indium substituting for tin in a free-standing black-phosphorus-like puckered SnSe monolayer
functional: dielectric-dependent range-separated hybrid r2SCAN
remark: one charge is never the lowest in HSE06 (negative U); such values missed their lab check
transition level ε(1+/0) measured from the VBM: 0.92 eV
donor ionization energy (1+/0): 1.27 eV
(+1/0) charge transition level relative to the vacuum level: -4.16 eV
acceptor ionization energy (0/1-): 0.90 eV
transition level ε(0/1-) measured down from the CBM: 1.29 eV
(0/-1) charge transition level relative to the vacuum level: -4.18 eV

baddeleyite (zirconia), C<sub>Zr</sub>
functional: HSE06
remark: the host's gap may be too narrow
transition level ε(0/2-) measured from the VBM: 4.74 eV
transition level ε(0/2-) measured down from the CBM: 0.53 eV

monoclinic HfO2 (P21/c), Zr on Hf's site
functional: r2SCAN with HSE06 band edges
remark: less sure for a partly filled d or f shell; the host's gap may be too narrow
acceptor ionization energy (0/1-): 5.38 eV
transition level ε(0/1-) measured down from the CBM: 0.31 eV

carbon (Fd-3m, no. 227), Ti<sub>i</sub>
functional: HSE06
remark: a lower state may be missing; not converged with the cell's size; less sure for a partly filled d or f shell; a charge may not be stable; the host's gap may be too narrow; this method missed its lab check
acceptor ionization energy (0/1-): 3.99 eV
transition level ε(0/1-) measured down from the CBM: 1.31 eV
transition level ε(1-/2-) measured from the VBM: 4.21 eV
transition level ε(1-/2-) measured down from the CBM: 1.09 eV

substrate-free 1L-SnO with one adsorbed F atom
functional: HSE06
remark: the defect holds the carrier little better than the perfect sheet does; such values missed their lab check
transition level ε(1-/2-) measured from the VBM: 4.28 eV
transition level ε(1-/2-) measured down from the CBM: -0.29 eV
(-1/-2) charge transition level relative to the vacuum level: -1.82 eV

Ga-site vacancy in a freestanding two-dimensional GaS monolayer
functional: r2SCAN+rVV10
remark: such values missed their lab check
transition level ε(2+/1+) measured from the VBM: -0.88 eV
transition level ε(2+/1+) measured down from the CBM: 3.69 eV
(+2/+1) charge transition level relative to the vacuum level: -7.38 eV
transition level ε(1-/2-) measured from the VBM: 3.16 eV
transition level ε(1-/2-) measured down from the CBM: -0.36 eV
(-1/-2) charge transition level relative to the vacuum level: -3.33 eV

In4AsP3 (P-43m), Sn on P's site, an ordered alloy
functional: DD-RSH-CAM
remark: this method missed its lab check
transition level ε(1+/0) measured from the VBM: 0.26 eV
donor ionization energy (1+/0): 0.92 eV
acceptor ionization energy (0/1-): 0.54 eV
transition level ε(0/1-) measured down from the CBM: 0.64 eV

cubic strontium titanate (Pm-3m, no. 221), Sb<sub>Ti</sub>
functional: DD-RSH-CAM
remark: this method missed its lab check
transition level ε(1+/0) measured from the VBM: 4.01 eV
donor ionization energy (1+/0): 0.26 eV

IGZO (P2/m, no. 10), Li<sub>Zn</sub>–N<sub>O</sub> complex, ordered-cation model, ground-state structure for each q
functional: DD-r2SCAN
remark: the pair may not be bound; not checked against measurements
transition level ε(1-/2-) measured from the VBM: 3.62 eV
pressure coefficient of the energy separation from the VBM up to the (-1/-2) level: -8 meV/GPa
pressure derivative of the (-1/-2) level depth below the conduction-band minimum: 31 meV/GPa

α-alumina (R-3c, no. 167), Co<sub>i</sub>, energetically preferred configuration in each charge state
functional: DD-r2SCAN
remark: not checked against measurements
transition level ε(2+/1+) measured from the VBM: 4.83 eV
pressure coefficient of the energy separation from the VBM up to the (+2/+1) level: -13 meV/GPa
pressure derivative of the (+2/+1) level depth below the conduction-band minimum: 63 meV/GPa

fluorite calcium fluoride, Li<sub>Ca</sub>
functional: G0W0 from r2SCAN + r2SCAN relaxation energies
remark: the host's gap may be too narrow; the carriers probably lie mostly on the host's atoms; not converged with the cell's size; not checked against measurements
acceptor ionization energy (0/1-): 1.40 eV

aluminum nitride, Sr<sub>Al</sub>
functional: HSE06
remark: a charge may not be stable; a lower state may be missing; the host's gap may be too narrow; not checked against measurements
transition level ε(2+/1+) measured from the VBM: 0.13 eV
transition level ε(2+/1+) measured down from the CBM: 5.47 eV